First-principles data

We ran r2SCAN on the interchange of one As atom and one Pt atom in tetragonal CaPtAs [No. 109] (charge: 0) and found that its energy to exchange two nearby atoms is 1.60 eV.